Simulation summary

According to rev-vdW-DF2, solid Mn(C6H5O)(CO)3 (C6H5O has SMILES [O-]C=C1C=CC=C1) (molecular crystal, space group P21/c, 4 formula units per primitive cell) (remark: this method missed its lab check on differences between like compounds) has a change in zero-point energy on sublimation of -4.4 kJ/mol. At the rev-vdW-DF2 level, solid Cr(C10H12O2)(CO)3 (C10H12O2 has SMILES CC1(c2ccccc2)OCCO1) (crystalline molecular solid, P$\bar{1}$ symmetry, primitive-cell Z = 2) (remark: this method missed its lab check on differences between like compounds) shows a change in zero-point energy on sublimation of -5.2 kJ/mol. According to rev-vdW-DF2, solid C8H18S2Te (SMILES CC(C)(C)S[Te]SC(C)(C)C) (molecular crystal, space group C2/c, 2 formula units per primitive cell) (remark: this method missed its lab check on differences between like compounds) has a change in zero-point energy on sublimation of -2.9 kJ/mol. According to rev-vdW-DF2, the sublimation Al2(NHtBu)2(NMe2)4(s) → Al2(NHtBu)2(NMe2)4(g) (crystalline molecular solid, P21/c symmetry, primitive-cell Z = 2) (remark: this method missed its lab check on differences between like compounds) has a change in zero-point energy on sublimation of -2.4 kJ/mol. According to rev-vdW-DF2, solid Ti(C6H10NO2)2(OtBu)2 (C6H10NO2 has SMILES CC([O-])=CC(=O)N(C)C) (crystalline molecular solid, C2/c symmetry, primitive-cell Z = 2) (remark: this method missed its lab check on differences between like compounds) has a change in zero-point energy on sublimation of -5.4 kJ/mol. At the rev-vdW-DF2 level, solid Pb(C4H10NS)2 (C4H10NS has SMILES CN(C)CC[S-]) (molecular crystal, space group P212121, 4 formula units per primitive cell) (remark: this method missed its lab check on differences between like compounds) shows a change in zero-point energy on sublimation of -1.8 kJ/mol. According to rev-vdW-DF2, solid C6H12BNO3 (SMILES C1C[N+]23CCO[B-]2(O1)OCC3) (molecular crystal, space group Pca21, 4 formula units per primitive cell) (remark: this method missed its lab check on differences between like compounds) has a change in zero-point energy on sublimation of -5.5 kJ/mol. According to rev-vdW-DF2, the sublimation of solid BiBr$_3$ to gaseous BiBr$_3$ (layered solid with C2/m symmetry and 2 formula units per primitive unit cell) (remark: this method missed its lab check on differences between like compounds) has a change in zero-point energy on sublimation of -1.3 kJ/mol. According to rev-vdW-DF2, solid Fe(C7H5Cl2)(C5H5) (C7H5Cl2 has SMILES ClC(Cl)=C[c-]1cccc1) (crystalline molecular solid, P21/c symmetry, primitive-cell Z = 4) (remark: this method missed its lab check on differences between like compounds) has a change in zero-point energy on sublimation of -3.0 kJ/mol. At the rev-vdW-DF2 level, solid Mg(tmeda)(hfac)2 (crystalline molecular solid, C2/c symmetry, primitive-cell Z = 2) (remark: this method missed its lab check on differences between like compounds) shows a change in zero-point energy on sublimation of -3.1 kJ/mol.